DFT results

r²SCAN run on L12 GeNi3 finished: E_form = -0.26 eV/atom; vs measured: formation enthalpy = -117 kJ/mol
r²SCAN run on copper aluminum telluride, Va_Te^{0} (site 1 of 2) in a sheet, periodic cell with 36 atoms finished: electron affinity χ = 3.58 eV
r2SCAN+D3(BJ)-ATM run on Ba4SbTe2Cl (I4/mmm), (100) surface, 10.3 Å film finished: ionization potential (IP) = 3.21 eV
r²SCAN run on Cu4YZn2 (I4/mmm), (100) slab, slab thickness = 9.5 Å finished: mean nearest-neighbour (NN) spacing = 2.473 Å, film thickness (nucleus to nucleus) = 8.613 Å, minimum interatomic distance = 2.369 Å
GGA-PBEsol run on Ba2Cu4Zn5 (C2/m), (100) slab, slab thickness = 10.2 Å finished: surface formation energy = 1.08 J m-2
PET-OMat-S+D3(BJ) (machine-learned potential) run on BGaP2 (Pmc2_1), B_Ga^{0}, 32-atom simulation cell, with respect to the elemental phases finished: E_form = 0.36 eV
HSE06 run on Au2Bi2K3Na (Pm), Ag_Au, 25% Ag doping finished: lattice parameter along the a axis = 6.411 Å, b-axis lattice constant = 6.369 Å, cell length c = 6.869 Å, ⟨dNN⟩ (dopant site, 2-fold coordination) = 2.784 Å, relative change in volume per atom = 0.120 %
PET-OMat-S (machine-learned potential) run on C3SiTiW (P3m1), (11-20) slab, slab thickness = 6.3 Å finished: surface formation energy = 1.79 J m-2